Calculated properties

MS-B86bl gives BaGe2Te3 (space group P-3m1) a me* of 0.18 m_0.
DFT-HSE06 gives LuFCl2 (space group C2/c, no. 15) a me* of 1.07 m_0.
DFT-r2SCAN predicts that Cd3Zn4Se7 (space group R3m) has a me* of 0.11 m_0.
DFT (LDA) predicts that Ga2BP3 (space group P3m1, no. 156) has a me* of 0.37 m_0.
BEEF-vdW gives NbLaCaBaO6 (space group I-4, no. 82) (remark: doubtful) a me* of 1.76 m_0.
rMS-RPBEl gives Pb2VCl6 (space group C2/m, no. 12) a me* of 1.06 m_0.
DFT-PBEsol predicts that Ti3Pt3Ge2Pb (space group I-4m2, no. 119) (remark: doubtful) has a me* of 0.59 m_0.
HISS+SOC gives KCs2H6N3 (space group Cm, no. 8) a me* of 0.44 m_0.
DFT-r2SCAN gives Cd2Mg2TeS3 (space group Pm, no. 6) a me* of 0.21 m_0.
mBEEF gives CsSiO6I (space group P312, no. 149) a me* of 0.69 m_0.
DFT-PBEsol gives HgCdZnAsI3 (space group Pm, no. 6) a me* of 0.12 m_0.
DFT-r2SCAN predicts that TiMgLi2Se4 (space group I-4, no. 82) has a me* of 2.01 m_0.